| formula | symmetry | system | theory | remark | top zone-centre optical mode [cm⁻¹] |
|---|---|---|---|---|---|
| HgRb$_4$P$_2$ | R$\bar{3}$m, #166 | - | DFT-PBEsol | without LO-TO splitting | 323 |
| CdI2-type VI2 | P-3m1 | +3% uniaxial strain along [1-100] | r2SCAN+D3(BJ) | without LO-TO splitting | 205 |
| Zn$_3$Be$_3$S$_5$Se | P3m1, #156 | - | DFT-PBEsol | without LO-TO splitting | 621 |
| Zn$_2$MnBa$_2$As$_2$O$_2$ | I4/mmm, #139 | biaxial ε$_∥$ = +0.5%, (001) plane | DFT-PBEsol | without LO-TO splitting | 368 |
| Al$_4$SbAs$_3$ | P2$_1$, #4 | - | HISS | without LO-TO splitting | 368 |
| Ta6As5P | P-62m | - | DFT-PBEsol | without LO-TO splitting | 360 |
| Mg4Se3O | P-43m | on the lattice of Mg4Te3O | DFT-r2SCAN | without LO-TO splitting | 301 |
| HgNa$_3$F$_6$ | R3, #146 | 16 GPa | DFT-PBEsol | without LO-TO splitting | 488 |
| BiMgRb | P4/nmm, #129 | - | DFT-r2SCAN | without LO-TO splitting | 245 |
| Au$_2$VNb | P4/mmm, #123 | biaxial ε$_∥$ = -0.75%, (110) plane | PET-OMat-S (machine-learned potential) | without LO-TO splitting | 192 |
| antiperovskite PbSr$_3$O | Pm$\bar{3}$m, #221 | - | PET-OMAD-S (machine-learned potential) | without LO-TO splitting | 242 |
| SrPt2SiAl | I-4m2 | - | DFT-HSE06 | without LO-TO splitting | 306 |